Crystal; Symmetry; Case; Method; Remark; Volume [Å³ per atom]
LuTiGe4; Amm2, No. 38; -; PBEsol; doubtful: it relaxed to a cell whose proportions differ from the given one's by over 8%; 17.4
CdIn2GeSbAs3; Cm, No. 8; -; PBEsol; -; 28.0
ordered Sn0.25Si0.75; P-4m2, No. 115; +3% uniaxial deformation along [100]; PBEsol; -; 23.5
2H-SnS2; P-3m1; +0.8% biaxial strain in the (10-10) plane; r2SCAN+rVV10; -; 23.4
CsNdSe2; R-3m, No. 166; -; SevenNet-l3i5 (machine-learned potential); -; 35.4
Ca3SrNb2O9; P-3m1, No. 164; -; r2SCAN; -; 15.0
Cd3Zn2S4Se; R3m; -1% uniaxial strain along [11-20]; r2SCAN+D3(BJ)-ATM; -; 23.2
ScAlPAs; R3m; -0.5% biaxial strain in the (11-20) plane; PET-MAD-S 1.6 (machine-learned potential); -; 24.4